Calculated properties

Within r2SCAN meta-GGA, In2ZnAu4Ca (space group R-3m) is found to have an absorption of a small sphere in water (400 to 700 nm) of 13 μm²/μm³ and an absorption of a small sphere in water (700 to 1350 nm) of 3.2 μm²/μm³.

AuPdMg3 (space group Cmcm) was studied in r2SCAN meta-GGA, where its absorption of a small sphere in water (400 to 700 nm) equals 20 μm²/μm³ and its absorption of a small sphere in water (700 to 1350 nm) equals 2.7 μm²/μm³.